First-principles data

Formula & Space group & Case & Method & Remark & Highest zone-center phonon [cm⁻¹] \\
\hline
tetragonal Mg₂CdZn₂Se₅ & I4̄m2, #119 & at the lattice parameters of Mg₂CdZn₂S₅ & PBEsol & without LO-TO splitting & 392 \\
TiCu3 & I4/mmm & on the lattice of TiAl3 & MACE-MPA-0 (machine-learned potential) & without LO-TO splitting & 173 \\